{"compound": "monoclinic Mo2TcO8", "space_group": "C2/m", "method": "r²SCAN+rVV10", "energy gain of the FM state over the most stable alternative spin configuration [meV per magnetic atom]": -94}
{"compound": "rhombohedral CuIn3SnP4", "space_group": "R3m", "method": "r²SCAN+rVV10", "shear modulus G [GPa]": 19, "Young modulus [GPa]": 51}
{"compound": "orthorhombic ScNiGe", "space_group": "Pnma", "method": "PBE", "incompressibility [GPa]": 123}
{"compound": "orthorhombic Ca2RuCu", "space_group": "Amm2", "method": "r²SCAN", "net magnetization [μ_B/atom]": 0.00}
{"compound": "monoclinic K2FeO(PO4)", "space_group": "P21", "method": "r²SCAN+U", "net magnetization [μ_B/atom]": 0.00}
{"compound": "orthorhombic LaTeBr", "space_group": "Pmmn", "method": "r²SCAN+rVV10", "net magnetization [μ_B/atom]": 0.00}
{"compound": "Y4Au5Sb3", "space_group": "Amm2", "method": "PBE", "formation energy [eV/atom]": -0.80}
{"compound": "monoclinic MnCrGeO6", "space_group": "Pm", "method": "r²SCAN+U", "theoretical density [g/cc]": 5.43, "decomposition energy (negative if stable) [meV/atom]": 7, "Fermi-level density of states [per eV per atom]": 0.08}